Simulation summary

We ran PBEsol on CsICl6 in R-3 (-3% biaxial strain in the (0001) plane) and found that its onset of strong absorption (10 per μm) is 2.403 eV, its reflectance at 589 nm is 25.80 %, its refractive index at 589 nm is 3.064, its extinction coefficient at 589 nm is 0.002, its refractive index at 193 nm is 1.402 and its extinction coefficient at 193 nm is 0.000.

We ran PBEsol on K2NiF4-type Ca$_2$GeO$_4$ in I4/mmm, No. 139 (biaxially strained by +0.75% in the (100) plane) and found that its onset of strong absorption (10 per μm) is 4.614 eV, its reflectance at 589 nm is 12.35 %, its refractive index at 589 nm is 2.083, its extinction coefficient at 589 nm is 0.000, its refractive index at 193 nm is 2.435 and its extinction coefficient at 193 nm is 0.985.